Computed values

Formula, Space group, System, Method, Remark, "Relaxation volume for q = -1, EF at the VBM [Å³]", "V_rel (q = -1, EF = CBM) [Å³]", "Biaxial strain coefficient of the formation energy ((001) plane, tensile strain positive) in charge state -1, Fermi energy at the valence-band maximum [meV/%]", "Strain derivative of the defect formation energy under uniaxial tension along [100], charge state -1, Fermi level at the VBM [meV/%]"
monoclinic HfO2, P21/c, "Ba on Hf's site next to interstitial F, in its lowest form at each charge", DD-r²SCAN, not checked against measurements, 18.6, 17.3, -476, -127